First-principles data

[EV93] thallium manganese bromide (TlMnBr3) (Pm-3m), at the lattice parameters of TlMnCl3 (remark: doubtful): average electron effective mass = 1.17 mₑ
[optB88-vdW] Nb (Im-3m), +1.6% biaxial strain in the (110) plane: electronic DOS in a window of about ±0.2 eV centered on the Fermi energy = 1.564 states/eV per atom, average Fermi velocity = 5.441 10⁵ m/s, energy relative to the unstrained structure = 1.304 meV per atom, average in-plane stress (σxx + σyy)/2 (tensile > 0) = 0.673 GPa
[PBEsol+D3(BJ)] xenon (Im-3m), P = 1.5 GPa: average volume per atom = 45.3 Å³ per atom
[revTPSS] Hg2Pb2SeTe3 (Pmm2) (remark: doubtful: it includes the strain energy of another functional's geometry): formation energy from the elements = -0.19 eV atom⁻¹